Computed values

Mg3Pt4Ga (I4/mmm); r2SCAN; interband ε2 (0.5 eV): 22; interband ε2 (0.75 eV): 29; interband ε2 (1 eV): 25; interband ε2 (1.25 eV): 18; interband ε2 (1.5 eV): 16; interband ε2 (2 eV): 15